Relaxed structures from a DFT study of an ordered monolayer of the amine C8H19N (R-NH2 → RNH2*, R = octyl) on bare hexagonal La2O3(0001)

They can include metastable forms, forms that only their symmetry keeps from distorting, and reference structures, such as a clean host or a free molecule. Many lattices were held, and may come from another functional. Learned potentials proposed many of the starting structures, and made any amorphous part.

A slab (16 C, 38 H, 20 La, 2 N and 30 O atoms), relaxed in rev-vdW-DF2 with the first 25 atoms held:
106
Lattice="-9.8216 3.4023 0 0 -6.8046 0 0 0 42" pbc="T T F"
O -1.966 -5.671 1
O -7.859 -2.269 1
O -3.93 -2.269 1
O -0.001 -2.269 1
O -5.894 1.134 1
La -3.93 -4.537 1.603
La -0.001 -4.537 1.603
La -5.894 -1.135 1.603
La -1.965 -1.135 1.603
La -7.858 2.267 1.603
O -5.895 -3.402 3.106
O -1.966 -3.402 3.106
O -7.859 0 3.106
O -3.931 0 3.106
O -0.002 0 3.106
La -1.969 -5.674 4.585
La -7.862 -2.271 4.585
La -3.933 -2.271 4.585
La -0.005 -2.271 4.585
La -5.898 1.131 4.585
O -3.933 -4.539 5.241
O -0.004 -4.539 5.241
O -5.897 -1.137 5.241
O -1.968 -1.137 5.241
O -7.861 2.265 5.241
O -1.97 -5.678 7.04
O -7.864 -2.274 7.031
O -3.923 -2.281 7.012
O -0.003 -2.265 7.013
O -5.902 1.137 7.044
La -3.928 -4.536 7.689
La -0.005 -4.524 7.687
La -1.969 -1.151 7.705
La -5.881 -1.149 7.681
La -7.877 2.266 7.69
O -0.006 -6.801 9.187
O -5.881 -3.368 9.169
O -1.932 -3.412 9.18
O -7.878 -0.016 9.184
O -3.952 -0.032 9.154
La -1.953 -5.681 10.633
La -7.863 -2.25 10.639
La -5.89 1.123 10.61
La -3.966 -2.283 10.756
La -0.006 -2.273 10.796
O -3.918 -4.594 11.267
O -5.945 -1.1 11.342
O -1.986 -1.114 11.335
O -7.796 2.3 11.297
O -0.005 -4.573 11.375
H -5.64 -4.486 13.402
H -9.375 2.677 13.368
N -3.984 -2.223 13.482
N -9.465 1.664 13.496
H -3.817 -1.213 13.558
H -8.507 1.321 13.627
H -1.156 -3.938 13.794
H -3.112 -2.687 13.755
H -6.003 -2.143 14.001
C -5.271 -4.152 14.387
C -5.085 -2.636 14.368
H -4.286 -4.641 14.524
H -1.463 -1.542 14.486
C -0.501 -2.062 14.641
C -0.721 -3.567 14.743
H -6.779 0.263 14.688
H -9.558 -0.668 14.819
H -2.262 -5.854 15.133
H -7.22 -4.143 15.335
H -4.924 -2.287 15.41
C -6.223 -4.598 15.497
H -0.095 -1.683 15.603
C -6.368 0.689 15.626
H -5.363 0.237 15.74
C -1.589 -3.96 15.936
H -2.575 -3.461 15.866
H -0.81 -5.967 16.138
C -1.796 -5.468 16.063
H -7.848 -1.666 16.077
H -5.866 -4.196 16.465
H -3.279 -0.974 16.499
H -8.244 0.747 16.707
C -7.245 0.282 16.813
H -1.131 -3.574 16.868
C -7.411 -1.226 16.995
H -6.415 -1.695 17.109
H -3.646 -5.36 17.176
C -2.658 -5.851 17.266
C -2.857 -0.552 17.433
H -8.89 -3.566 17.483
H -1.873 -1.042 17.568
H -6.815 0.712 17.739
H -4.36 -2.882 17.876
H -9.273 -1.122 18.089
H -2.199 -5.441 18.187
C -8.28 -1.596 18.199
C -8.446 -3.104 18.381
H -4.754 -0.432 18.457
H -7.474 -3.594 18.553
C -3.769 -0.911 18.607
C -3.95 -2.418 18.789
H -2.986 -2.911 19
H -7.835 -1.159 19.113
H -9.099 -3.342 19.236
H -3.356 -0.472 19.534
H -4.636 -2.649 19.62
